Computed values

## hydroxylated β-Ga2O3(010) (5.8 terminal OH/nm², 5.8 bridging OH/nm²), adsorbed product of the step OH* + NH3 → NH2* + H2O, adsorbate coverage of 0.73 per nm²
r2SCAN on r2SCAN+rVV10 geometries results
remark: the product may have lower forms
adsorbate-induced vacuum level shift relative to the adsorbate-free surface: -0.04 eV

## reactant-side complex (gas-phase protolysis, Mo(NH2)2Cl2 + NH3 → Mo(NH2)3Cl + HCl), on the triplet surface
ωB97M-V//ωB97X-D3(BJ) results
remark: not checked against measurements
298 K enthalpy referenced to the isolated reactants: -125.6 kJ mol⁻¹